Calculated properties

orthorhombic Tb₂Al₃Ge₄ (space group Cmce, no. 64)
functional: r2SCAN
permittivity at 633 nm (ε1): 1.2
permittivity at 633 nm (ε2): 35

monoclinic Rb₂HgAuI₆ (space group C2/m, no. 12)
functional: HSE06
calculated band gap: 0.66 eV

monoclinic Ca₂Ni₃O₈ (space group C2/m, no. 12)
functional: r2SCAN with spin–orbit coupling
valence spin splitting: 0.00 meV
valence spin splitting coefficient α: 0.00 eV Å
conduction spin splitting: 0.00 meV
conduction spin splitting coefficient α: 0.00 eV Å

hexagonal BaYZn₄ (space group P6/mmm, no. 191)
functional: r2SCAN
states at the Fermi level per eV per atom of its element (Ba 5d): 0.85
states at the Fermi level per eV per atom of its element (Y 4d): 1.10
states at the Fermi level per eV per atom of its element (Zn 3d): 0.006